Calculated properties

At the r2SCAN+rVV10 level, Mn1 S4 Ta1 (space group C2/m) shows a real part ε_1 of the complex permittivity for 633 nm light of 8.3 and an ε″(633 nm) of 9.6.

According to r2SCAN meta-GGA, Mg3Rh5Si2 (space group P4/mbm) has a real part ε_1 of the complex permittivity for 633 nm light of -3.7 and an ε″(633 nm) of 17.

At the r2SCAN meta-GGA level, CaAuInGa (space group Cmc21) shows a real part ε_1 of the complex permittivity for 633 nm light of -2.6 and an ε″(633 nm) of 20.

At the r2SCAN meta-GGA level, B2 Pt2 Y1 (space group C2/c) shows a real part ε_1 of the complex permittivity for 633 nm light of 2.6 and an ε″(633 nm) of 15.

At the r2SCAN meta-GGA level, BaPd6Ga12 (space group R-3m) shows a real part ε_1 of the complex permittivity for 633 nm light of -7.6 and an ε″(633 nm) of 26.

According to r2SCAN meta-GGA, PtAu2Zn8 (space group C2/m) has a real part ε_1 of the complex permittivity for 633 nm light of -15 and an ε″(633 nm) of 14.

At the r2SCAN meta-GGA level, Ga5 Ru1 Sc1 (space group P4/mmm) shows a real part ε_1 of the complex permittivity for 633 nm light of 0.05 and an ε″(633 nm) of 17.

According to r2SCAN meta-GGA, In1 Ni3 Sn5 (space group P6/mmm) has a real part ε_1 of the complex permittivity for 633 nm light of -17 and an ε″(633 nm) of 23.

According to r2SCAN meta-GGA, LuB2C2 (space group P4/mbm) has a real part ε_1 of the complex permittivity for 633 nm light of 0.96 and an ε″(633 nm) of 6.3.

At the r2SCAN meta-GGA level, Co4 La8 Sr1 (space group I4/m) shows a real part ε_1 of the complex permittivity for 633 nm light of -3.7 and an ε″(633 nm) of 21.

At the r2SCAN meta-GGA level, Ca2 Mg1 Si4 Zn3 (space group P4̄m2) shows a real part ε_1 of the complex permittivity for 633 nm light of 14 and an ε″(633 nm) of 17.

According to r2SCAN meta-GGA, Al1 In5 (space group P4/mmm) has a real part ε_1 of the complex permittivity for 633 nm light of -46 and an ε″(633 nm) of 14.

According to r2SCAN meta-GGA, In1 N2 P1 Ti4 (space group P6̄m2) has a real part ε_1 of the complex permittivity for 633 nm light of 2.1 and an ε″(633 nm) of 23.

According to r2SCAN meta-GGA, Ag7 Al3 Y2 (space group P2/m) has a real part ε_1 of the complex permittivity for 633 nm light of -6.5 and an ε″(633 nm) of 9.8.

According to r2SCAN meta-GGA, Nb6MoSn (space group Pm-3) has a real part ε_1 of the complex permittivity for 633 nm light of -7.0 and an ε″(633 nm) of 30.

According to r2SCAN meta-GGA, Bi3 Pd12 Y1 (space group P4/mmm) has a real part ε_1 of the complex permittivity for 633 nm light of -1.7 and an ε″(633 nm) of 33.